Calculated properties

C₁₀H₆Cl₂N₂S₂ (space group P1̄) (at 1 GPa) was studied in PBEsol+D3(BJ), where its average electron effective mass equals 0.74 m0.

Within GGA-PBEsol, Cs3MnO4 (space group I-42m) (remark: doubtful: two programs disagree under PBEsol) is found to have an average electron effective mass of 2.77 m0.

Within r2SCAN+D3(BJ), C₄H₈N₂O₂S (space group P1̄) (remark: doubtful) is found to have an average electron effective mass of 3.67 m0.

Within r²SCAN, ordered In₀.₇₅Al₀.₂₅P₀.₅Sb₀.₅ (space group P4̄m2) is found to have an average electron effective mass of 0.06 m0.